{"formula": "SnP₂O₆F₂", "sg": "P3̄, trigonal", "case": "point defect Si_P, 1 out of 6", "xc": "mBJ", "net magnetic moment of the simulation cell (spin only) [μ_B]": 1, "largest local magnetic moment (spin contribution) [μ_B]": 0.340}
{"formula": "InAlI4", "sg": "P21/m", "case": "neutral I vacancy (site 1 of 6), 24-atom cell", "xc": "r2SCAN+rVV10", "net magnetic moment of the simulation cell (spin only) [μ_B]": 1, "largest local magnetic moment (spin contribution) [μ_B]": 0.223}
{"formula": "HfY₂MgO₆", "sg": "R3, rhombohedral", "case": "point defect Mg_Hf (q = 0), supercell size: 40 atoms", "xc": "PBEsol", "net magnetic moment of the simulation cell (spin only) [μ_B]": 2, "largest local magnetic moment (spin contribution) [μ_B]": 0.196}
{"formula": "H₂CoSO₅", "sg": "C2/c, monoclinic", "case": "point defect N_O (next to 1 H and 1 S), x_N = 5%", "xc": "OFR2", "net magnetic moment of the simulation cell (spin only) [μ_B]": 13, "largest local magnetic moment (spin contribution) [μ_B]": 2.796}
{"formula": "TaCu₂LiSe₄", "sg": "P4̄2m, tetragonal", "case": "point defect Cl_Se, 1 out of 16", "xc": "r²SCAN", "net magnetic moment of the simulation cell (spin only) [μ_B]": 1, "largest local magnetic moment (spin contribution) [μ_B]": 0.506}
{"formula": "Nb₂SrBa₃O₉", "sg": "P3̄m1, trigonal", "case": "point defect Mg_Nb, 1 out of 4", "xc": "TASK", "net magnetic moment of the simulation cell (spin only) [μ_B]": 3.01, "largest local magnetic moment (spin contribution) [μ_B]": 0.876}
{"formula": "In₅AgTe₈", "sg": "P4̄2m, tetragonal", "case": "point defect As_Te (next to 3 In), 1 out of 16", "xc": "r²SCAN", "remark": "doubtful", "net magnetic moment of the simulation cell (spin only) [μ_B]": 0.333, "largest local magnetic moment (spin contribution) [μ_B]": 0.092}
{"formula": "Na₂K₃RbAs₂", "sg": "P3m1, trigonal", "case": "point defect Hᵢ (q = 0), supercell size: 32 atoms", "xc": "PBEsol", "remark": "doubtful", "net magnetic moment of the simulation cell (spin only) [μ_B]": 0.497, "largest local magnetic moment (spin contribution) [μ_B]": 0.057}
{"formula": "CuSiO3", "sg": "P21/m", "case": "Sn substituting for Cu, 1 in 6", "xc": "LDA+U", "remark": "not the ground state", "net magnetic moment of the simulation cell (spin only) [μ_B]": 3, "largest local magnetic moment (spin contribution) [μ_B]": 0.505}
{"formula": "TlCa₂NaI₆", "sg": "Amm2, orthorhombic", "case": "point defect Se_I (site 1 of 4), 1 out of 18", "xc": "r²SCAN", "net magnetic moment of the simulation cell (spin only) [μ_B]": 1.002, "largest local magnetic moment (spin contribution) [μ_B]": 0.343}
{"formula": "vacancy-ordered double perovskite Cs₂TeBr₆", "case": "point defect V_Cs (q = 0), supercell size: 36 atoms", "xc": "BEEF-vdW", "net magnetic moment of the simulation cell (spin only) [μ_B]": 0.998}
{"formula": "TlHgRbCl₆", "sg": "P312, trigonal", "case": "point defect Liᵢ (q = 0), supercell size: 27 atoms", "xc": "r2SCAN+D3(BJ)-ATM", "remark": "doubtful: the moment doesn't fit the electron count, so bands are partly filled on this k-mesh", "net magnetic moment of the simulation cell (spin only) [μ_B]": 0.750, "largest local magnetic moment (spin contribution) [μ_B]": 0.082}